Calculated properties

Q: What does ωB97M-V//ωB97X-D3(BJ) give for the gas-phase silylation MoH2Cp2 + Si2Cl6 → MoH(SiCl3)Cp2 + SiHCl3?
A: The quantum tunnelling correction factor at 100 °C from the Eckart model for the highest transition state is 1, the quantum tunnelling correction factor at 200 °C from the Eckart model for the highest transition state is 1, the quantum tunnelling correction factor at 300 °C from the Eckart model for the highest transition state is 1 and the quantum tunnelling correction factor at 400 °C from the Eckart model for the highest transition state is 1.

Q: What does ωB97M-V//ωB97X-D3(BJ) give for the gas-phase protolysis SiH2ClF + HF → SiH2F2 + HCl?
A: The quantum tunnelling correction factor at 100 °C from the Eckart model for the highest transition state is 1, the quantum tunnelling correction factor at 200 °C from the Eckart model for the highest transition state is 1, the quantum tunnelling correction factor at 300 °C from the Eckart model for the highest transition state is 1 and the quantum tunnelling correction factor at 400 °C from the Eckart model for the highest transition state is 1.